Computed values

At the DFT-PBE level, the (11-20) surface of ScInN2 [R-3m] (9.8 Å film) (remark: doubtful: it includes the strain energy of another functional's geometry) shows a surface energy of 1.91 J/m².
At the SCAN level, the (010) surface of lithium scandium bismuth sulfide Li₂ScBiS₄ [C2/m] (7.6-Å-thick slab) (remark: doubtful: it includes the strain energy of another functional's geometry) shows a surface energy of 0.58 J/m².
According to WC, the (001) surface of PdAu₂ intermetallic [I4/mmm] (6.0-Å-thick slab) (remark: doubtful: it includes the strain energy of another functional's geometry) has a surface energy of 1.46 J/m².
At the DFT-PBE level, the (010) surface of GaIn₃P₂As₂ [Cm] (8.3-Å-thick slab) (remark: doubtful: it includes the strain energy of another functional's geometry) shows a surface energy of 0.51 J/m².
According to r²SCAN+rVV10, the (100) surface of CoIrGeSi [P2₁] (9.2-Å-thick slab) (remark: doubtful: it includes the strain energy of another functional's geometry) has a surface energy of 1.96 J/m².
According to PET-OMat-S (machine-learned potential), the (010) surface of Fe₃Co₂ intermetallic [Fmmm] (5.9-Å-thick slab) has a surface energy of 2.38 J/m².
According to PET-OMat-S (machine-learned potential), the (010) surface of InSn [C2/m] (5.7 Å film) has a surface energy of 0.29 J/m².
At the MACE-MPA-0 (machine-learned potential) level, the (112̄0) surface of Si₂CGe [R3m] (5.0-Å-thick slab) shows a surface energy of 0.86 J/m².
At the DFT (LDA) level, the (112̄0) surface of Zn₅S₃Se₂ [R3m] (3.9-Å-thick slab) (remark: doubtful: it includes the strain energy of another functional's geometry) shows a surface energy of 0.58 J/m².
According to r²SCAN+D3(BJ)-ATM, the (112̄0) surface of gallium aluminum indium phosphide GaAlInP₃ [P3m1] (9.9-Å-thick slab) has a surface energy of 0.94 J/m².
At the DFT (r2SCAN) level, the (010) surface of Ti6C5N [C2/m] (9.0 Å film) (remark: doubtful: it includes the strain energy of another functional's geometry) shows a surface energy of 4.07 J/m².
According to PET-OMAD-S (machine-learned potential), the (112̄0) surface of AlInPSb [P3m1] (6.4-Å-thick slab) has a surface energy of 0.44 J/m².
At the DFT-PBEsol level, the (0001) surface of NbCo₃ intermetallic [P6₃/mmc] (8.3-Å-thick slab) (remark: doubtful: it includes the strain energy of another functional's geometry) shows a surface energy of 3.01 J/m².
At the DFT-PBEsol level, the (010) surface of sodium cadmium chloride Na₂CdCl₄ [Pbam] (17.7-Å-thick slab) shows a surface energy of 0.24 J/m².
According to PET-OMat-S (machine-learned potential), the (110) surface of scandium indium aluminum nitride Sc₃InAlN₅ [I4mm] (6.6-Å-thick slab) has a surface energy of 0.91 J/m².
According to DFT-PBEsol, the (112̄0) surface of mercury magnesium telluride HgMgTe₂ [R3m] (4.6-Å-thick slab) has a surface energy of 0.23 J/m².
At the DFT (r2SCAN) level, the (100) surface of t-hafnium oxide (8.9-Å-thick slab) (remark: doubtful: it includes the strain energy of another functional's geometry) shows a surface energy of 1.76 J/m².
At the MACE-MPA-0+D3(BJ) (machine-learned potential) level, the (101̄0) surface of wurtzite indium nitride (9.2-Å-thick slab) shows a surface energy of 1.56 J/m².
According to WC, the (101̄0) surface of LaYO₃ (lanthanum yttrium oxide) [R32] (6.9-Å-thick slab) (remark: doubtful: it includes the strain energy of another functional's geometry) has a surface energy of 0.99 J/m².
At the DFT-PBEsol level, the (112̄0) surface of NiFe intermetallic [P6̄m2] (6.2-Å-thick slab) shows a surface energy of 2.62 J/m².
According to PET-OMat-S (machine-learned potential), the (010) surface of NiPdGeSi [Pmn2₁] (17.1-Å-thick slab) has a surface energy of 1.18 J/m².
At the DFT-PBE level, the (112̄0) surface of Cd₂SeTe [P3m1] (4.4-Å-thick slab) shows a surface energy of 0.21 J/m².
At the r²SCAN+SOC level, the (0001) surface of hexagonal germanium dioxide (9.5-Å-thick slab) (remark: doubtful: it includes the strain energy of another functional's geometry) shows a surface energy of 0.80 J/m².
According to MACE-MPA-0 (machine-learned potential), the (001) surface of SOD-magnesium oxide (3.8-Å-thick slab) has a surface energy of 2.06 J/m². As measured, MgO (Fm-3m) has a surface energy of 1.2 J/m² ((001) face, extrapolated to 0 K, cleavage or contact angle).
At the optB88-vdW level, the (001) surface of NiSeS [P2₁/c] (5.7-Å-thick slab) (remark: doubtful: it includes the strain energy of another functional's geometry) shows a surface energy of 0.35 J/m².
At the MACE-MPA-0 (machine-learned potential) level, the (110) surface of bcc tungsten (4.5-Å-thick slab) shows a surface energy of 3.12 J/m². Measurements on W (Im-3m) find a mean surface energy of 2.9 J/m² (crystal-vapor).
According to PET-MAD-S 1.6 (machine-learned potential), the (112̄0) surface of silver copper bromide AgCuBr₂ [R3m] (6.3-Å-thick slab) has a surface energy of 0.06 J/m².
According to MACE-MPA-0 (machine-learned potential), the (100) surface of NbW2Si6 [C2/m] (11.9 Å film) has a surface energy of 2.33 J/m².
According to DFT (r2SCAN), the (112̄0) surface of KNO₃ (potassium nitrate) [R3m] (11.0-Å-thick slab) has a surface energy of 0.22 J/m².
At the DFT-PBEsol level, the (001) surface of rock-salt lanthanum monosulfide [Fm3̄m] (8.7-Å-thick slab) shows a surface energy of 0.65 J/m².
At the PET-OMAD-S+D3(BJ) (machine-learned potential) level, the (11-20) surface of Ga5P4As [R3m] (7.8 Å film) shows a surface energy of 1.11 J/m².
At the r²SCAN+rVV10 level, the (010) surface of PtCu3 [C2/m] (4.1 Å film) (remark: doubtful: it includes the strain energy of another functional's geometry) shows a surface energy of 2.19 J/m².